Simulation summary

Formula; Space group; System; Functional; Remark; Result
ordered Rb0.25K0.75I; Cmmm; -; r²SCAN; -; calculated smallest direct gap 4.523 eV
LiHfCoGe; F-43m; -; PBEsol; -; energy of formation -0.56 eV per atom
Mg2ZrPbO6; R3; -; HLE17; doubtful; hole mass (harmonic mean over directions) 2.476 m_e
Ba2Li6In; P-3m1; -3% uniaxial strain along [0001]; HISS; doubtful: the k-mesh, or the interpolation on it, may be too coarse; "density of states within about 0.2 eV of the Fermi level 0.527 states/eV per atom; energy relative to the unstrained cell 0.736 meV/atom; uniaxial stress, positive in tension -0.094 GPa"
Na2ZnSnSe4; I-42m; -; r²SCAN; doubtful; mean electron mass 0.47 electron masses
Ag9InSn2; P-6m2; -; LDA; -; density of states within about 0.4 eV of the Fermi level 0.305 states/eV per atom
Nb2C; P-3m1; -; MS1; doubtful; mean Fermi velocity 3.087 10⁵ m/s
CsGaBr6; P1; -; WC; doubtful: it includes the strain energy of another functional's geometry; energy of formation -1.07 eV per atom
hafnon (HfSiO4); -; -; DD-PBE0; -; calculated smallest direct gap 8.440 eV
CH3N3O2Se; P-1; at 4 GPa; HSE06+D3(BJ); -; calculated band gap 4.87 eV
Mg2GeTe4; I-42m; lattice parameters set to Mg2SiTe4 values; PBEsol; -; "elastic constant C33 22.62 GPa; elastic constant C44 13.97 GPa; Poisson's ratio (Hill average) 0.353; longitudinal speed of sound in a polycrystal 2.711 km/s; transverse speed of sound in a polycrystal 1.292 km/s; elastic Debye temperature 134.2 K"
AgCuInGaSe4; I-4; -; r2SCAN0; -; calculated smallest direct gap 1.919 eV